Simulation summary

crystal; space group; case; method; remark; result
cubic double perovskite OsNaBa2O6; -; neutral V_{Ba} defect, simulation box of 30 atoms; HSE06; -; "total spin magnetic moment of the cell 0.932 Bohr magnetons; largest local spin magnetic moment μ_spin 0.306 Bohr magnetons"
lanthanum aluminum oxide; I4/mcm, #140; neutral V_{Al} defect, simulation box of 40 atoms; PBE; doubtful; total spin magnetic moment of the cell 2.995 Bohr magnetons
beta-Si3N4; P63/m; C substituting for N (site 1 of 2), 1 in 16; PBEsol+D3(BJ); -; "total spin magnetic moment of the cell 1 Bohr magnetons; largest local spin magnetic moment μ_spin 0.374 Bohr magnetons"
MnSe; R-3m; neutral Se vacancy, 28-atom cell; PBEsol+U; -; "total spin magnetic moment of the cell 0.000 Bohr magnetons; largest local spin magnetic moment μ_spin 4.517 Bohr magnetons"
wulfenite (lead(II) molybdate); -; Nb_{Mo} defect, 1 in every 4 substituted; SCAN; doubtful: the moment doesn't fit the electron count, so bands are partly filled on this k-mesh; "total spin magnetic moment of the cell 0.691 Bohr magnetons; largest local spin magnetic moment μ_spin 0.069 Bohr magnetons"
In4TeSeS2; P3m1, #156; P_{Se} defect, at a (0001) biaxial strain of -1.5% (ordered structure's axes), site fraction 1/4; PBE+D3(BJ); doubtful: the moment doesn't fit the electron count, so bands are partly filled on this k-mesh; "total spin magnetic moment of the cell 0.738 Bohr magnetons; largest local spin magnetic moment μ_spin 0.066 Bohr magnetons"
PbB2GeO6; R-3; Zn substituting for B, 1 in 8; mBJ; -; "total spin magnetic moment of the cell 1 Bohr magnetons; largest local spin magnetic moment μ_spin 0.197 Bohr magnetons"
SnSi7; I-42m, #121; Co_{Si} defect (site 1 of 3), 1 in every 28 substituted; r2SCAN; -; "total spin magnetic moment of the cell 0.997 Bohr magnetons; largest local spin magnetic moment μ_spin 1.030 Bohr magnetons"
GeSi2N4; P21/m, #11; neutral N_{i} defect, simulation box of 28 atoms; PBEsol; -; total spin magnetic moment of the cell 1 Bohr magnetons
Ga4Te2SeS; P3m1, #156; Si_{Ga} defect (site 3 of 8), 12.5% Si doping; PBE+D3(BJ); doubtful; "total spin magnetic moment of the cell 0.157 Bohr magnetons; largest local spin magnetic moment μ_spin 0.017 Bohr magnetons"
2H graphite (carbon); -; neutral H_{i} defect, simulation box of 48 atoms; rVV10; doubtful: the moment doesn't fit the electron count, so bands are partly filled on this k-mesh; "total spin magnetic moment of the cell 0.572 Bohr magnetons; largest local spin magnetic moment μ_spin 0.041 Bohr magnetons"
Mg5ZnO6; Amm2; neutral Zn vacancy, 48-atom cell; optB86b-vdW; doubtful; total spin magnetic moment of the cell 0.002 Bohr magnetons
Ag3IBr2; P-3m1, #164; neutral V_{Ag} defect (next to 6 Br), simulation box of 24 atoms; PBE; doubtful; "total spin magnetic moment of the cell 0.290 Bohr magnetons; largest local spin magnetic moment μ_spin 0.026 Bohr magnetons"
cubic barium difluoride; -; La_{Ba} defect, 1 in every 8 substituted; PBEsol; doubtful; "total spin magnetic moment of the cell 0.111 Bohr magnetons; largest local spin magnetic moment μ_spin 0.002 Bohr magnetons"
NaSi2N3; Cmc21; Cd substituting for Na, 16.7% Cd; PBEsol+D3(BJ); doubtful: the moment doesn't fit the electron count, so bands are partly filled on this k-mesh; "total spin magnetic moment of the cell 0.601 Bohr magnetons; largest local spin magnetic moment μ_spin 0.134 Bohr magnetons"
Mg2PCl; P3m1, #156; neutral V_{P} defect, simulation box of 36 atoms; PBE; -; "total spin magnetic moment of the cell 0.999 Bohr magnetons; largest local spin magnetic moment μ_spin 0.021 Bohr magnetons"
Nb2LiNaO6; R3, #146; neutral Li_{i} defect, simulation box of 40 atoms; r2SCAN; doubtful; "total spin magnetic moment of the cell 0.259 Bohr magnetons; largest local spin magnetic moment μ_spin 0.026 Bohr magnetons"
alpha-cristobalite silicon dioxide; -; neutral V_{Si} defect, simulation box of 24 atoms; PBE; -; "total spin magnetic moment of the cell 4 Bohr magnetons; largest local spin magnetic moment μ_spin 0.923 Bohr magnetons"
MnCd2S3; P3m1, #156; In_{Cd} defect (site 2 of 2), 12.5% In doping; PBE; "not the ground state; doubtful: the moment doesn't fit the electron count, so bands are partly filled on this k-mesh"; "total spin magnetic moment of the cell 19.22 Bohr magnetons; largest local spin magnetic moment μ_spin 4.106 Bohr magnetons"
Cd2Mg2STe3; Pmm2, #25; In_{Cd} defect (next to 4 Te), 1 in every 8 substituted; r2SCAN+D3(BJ); doubtful; "total spin magnetic moment of the cell 0.499 Bohr magnetons; largest local spin magnetic moment μ_spin 0.123 Bohr magnetons"
Hf2SrBaO6; Imm2, #44; F_{O} defect (site 2 of 3), 16.7% F doping; PBEsol; doubtful; "total spin magnetic moment of the cell 0.144 Bohr magnetons; largest local spin magnetic moment μ_spin 0.021 Bohr magnetons"
cubic perovskite barium titanium oxide; -; Nb_{Ti} defect, 1 in every 8 substituted; PBEsol; doubtful; "total spin magnetic moment of the cell 0.052 Bohr magnetons; largest local spin magnetic moment μ_spin 0.015 Bohr magnetons"
HfSnSi2O8; I-4m2; neutral Si vacancy (site 1 of 2), 36-atom cell; RPBE; -; "total spin magnetic moment of the cell 4 Bohr magnetons; largest local spin magnetic moment μ_spin 0.862 Bohr magnetons"
lutetium trifluoride; P-3m1, #164; Ba_{Lu} defect, 1 in every 9 substituted; r2SCAN; doubtful; "total spin magnetic moment of the cell 1 Bohr magnetons; largest local spin magnetic moment μ_spin 0.115 Bohr magnetons"
pyrochlore indium digermanate; -; neutral V_{In} defect, simulation box of 44 atoms; LDA; doubtful; "total spin magnetic moment of the cell 0.345 Bohr magnetons; largest local spin magnetic moment μ_spin 0.057 Bohr magnetons"
CaNaHSiO4; P21, #4; neutral V_{Na} defect, simulation box of 32 atoms; PBEsol; -; "total spin magnetic moment of the cell 0.999 Bohr magnetons; largest local spin magnetic moment μ_spin 0.146 Bohr magnetons"
zinc aluminate spinel; Fd-3m, #227; neutral Zn_{Al} defect, simulation box of 28 atoms; PBEsol; doubtful: the moment doesn't fit the electron count, so bands are partly filled on this k-mesh; "total spin magnetic moment of the cell 0.870 Bohr magnetons; largest local spin magnetic moment μ_spin 0.118 Bohr magnetons"
Al3GaO6; R3; W substituting for Al (site 3 of 3), 1 in 12; vdW-DF-C09; -; "total spin magnetic moment of the cell 3 Bohr magnetons; largest local spin magnetic moment μ_spin 2.186 Bohr magnetons"
Bi3SbTe6; -; neutral Bi_{Te} defect (site 2 of 6) in a sheet, simulation box of 20 atoms; PBEsol; doubtful: the moment doesn't fit the electron count, so bands are partly filled on this k-mesh; "total spin magnetic moment of the cell 0.715 Bohr magnetons; largest local spin magnetic moment μ_spin 0.060 Bohr magnetons"
aluminum trifluoride; Cmcm, #63; neutral V_{Al} defect (site 2 of 2), simulation box of 24 atoms; PBE+D3(BJ); -; "total spin magnetic moment of the cell 3 Bohr magnetons; largest local spin magnetic moment μ_spin 0.500 Bohr magnetons"
Mg4S3Te; P3m1, #156; Sb_{Te} defect, 1 in every 4 substituted; LAK; doubtful: the moment doesn't fit the electron count, so bands are partly filled on this k-mesh; "total spin magnetic moment of the cell 0.778 Bohr magnetons; largest local spin magnetic moment μ_spin 0.224 Bohr magnetons"
In3PAsSb; P3m1; S substituting for As (site 2 of 2), 25% S; PBE; doubtful; "total spin magnetic moment of the cell 0.171 Bohr magnetons; largest local spin magnetic moment μ_spin 0.072 Bohr magnetons"